When Ca2Cd3GeP2 in P63/mmc is calculated with r²SCAN, the enthalpy of formation is -0.63 eV per atom.
When NaBaFeRhO6 in R3 is calculated with r²SCAN+U, the enthalpy of formation is -1.63 eV per atom.
When Y2Ni3 in Cmce is calculated with r²SCAN, the enthalpy of formation is -0.36 eV per atom.
We ran GGA-PBEsol on RbTl3Te4 in C2/m and found that its enthalpy of formation is -0.35 eV per atom.
Experiment gives IrF6 (phase not stated) a formation enthalpy of -579.7 kJ/mol (298 K). We ran r²SCAN on IrF6 in R-3 and found that its enthalpy of formation is -1.64 eV per atom.
We ran r²SCAN+U+rVV10 on Mn2GeO5 in C2/c and found that its enthalpy of formation is -1.92 eV per atom.
We ran r²SCAN+rVV10 on Rb2AgVSe4 in Fddd and found that its enthalpy of formation is -1.01 eV per atom.
We ran GGA-PBE on LaPt4B in P6/mmm and found that its enthalpy of formation is -0.81 eV per atom.
We ran r²SCAN+rVV10 on Li2ReBr6 in P-31m and found that its enthalpy of formation is -1.02 eV per atom.
When ScTiFe2Co2 in Imm2 is calculated with GGA-PBE, the enthalpy of formation is -0.30 eV per atom.
When Ce2RhIn8 in P4/mmm is calculated with r²SCAN, the enthalpy of formation is -0.57 eV per atom.
We ran r²SCAN on LiBiPd2O4 in P4/nmm and found that its enthalpy of formation is -1.15 eV per atom.